Computed values

| compound | symmetry | system | method | remark | result |
|---|---|---|---|---|---|
| Mg7Ba2F18 | P-1 | - | r2SCAN | - | band center of the strongest IR absorption 431 1/cm; band strength A of the most intense IR absorption 565 km/mol; total infrared absorption intensity 6914 km/mol; wavenumber of the highest-lying longitudinal polar phonon 618 1/cm |
| SiOF2 | Pnna | valence-band holes | HSE06 + SOC | The holes are so heavy that they may hop rather than move in bands, which the calculation assumes | Seebeck coefficient S at T = 900 K and doping concentration 1e+18 cm⁻³ 878 μV K⁻¹; Seebeck coefficient S at T = 900 K and doping concentration 1e+19 cm⁻³ 680 μV K⁻¹; Seebeck coefficient S at T = 900 K and doping concentration 1e+20 cm⁻³ 481 μV K⁻¹; Seebeck coefficient S at T = 900 K and doping concentration 1e+21 cm⁻³ 282 μV K⁻¹ |
| InSr2F7 | P21/c | - | r2SCAN | - | max. phonon frequency 481 1/cm; ωLO,max at Γ 481 1/cm; first moment of the normalized phonon density of states 240 1/cm; Debye temp. (from avg. phonon frequency) 460 K; widest gap in the phonon density of states 0 1/cm; zero-point vibrational energy 44.6 meV atom⁻¹ |
| AlFeSm3S7 | P63 | 300 K | r2SCAN | - | κL,a 0.53 W/m·K; lattice thermal conductivity along the b axis 0.53 W/m·K; LTC along the c-axis 0.95 W/m·K |
| Al7Te10 | R32 | - | r2SCAN+rVV10 | - | cell volume per atom 32.1 Å^3/atom |
| AgCaSb | Pnma | - | HSE06 + SOC | - | a-axis electrical conductivity per relaxation time σ/τ of the undoped material at room temperature 0.0013 ×10¹⁸ per Ω m s; a-axis electrical conductivity per relaxation time σ/τ of the undoped material at 600 K 0.076 ×10¹⁸ per Ω m s; a-axis electrical conductivity per relaxation time σ/τ of the undoped material at 900 K 0.38 ×10¹⁸ per Ω m s; σb/τ (undoped, 300 K) 0.0048 ×10¹⁸ per Ω m s; σb/τ (undoped, 600 K) 0.29 ×10¹⁸ per Ω m s; σb/τ (undoped, 900 K) 1.4 ×10¹⁸ per Ω m s |
| Y2Si4CN6 | P21/c | - | r2SCAN | - | Y RMS displacement per axis at 0 K 0.037 Å; Si RMS displacement per axis at 0 K 0.039 Å; C RMS displacement per axis at 0 K 0.047 Å; N RMS displacement per axis at 0 K 0.053 Å |
| BaLiBS3 | P21/c | CB electrons | r2SCAN + SOC | - | Seebeck coefficient S at room temperature and doping concentration 1e+18 cm⁻³ -465 μV K⁻¹; Seebeck coefficient S at room temperature and doping concentration 1e+19 cm⁻³ -271 μV K⁻¹; Seebeck coefficient S at room temperature and doping concentration 1e+20 cm⁻³ -104 μV K⁻¹; Seebeck coefficient S at room temperature and doping concentration 1e+21 cm⁻³ -31 μV K⁻¹ |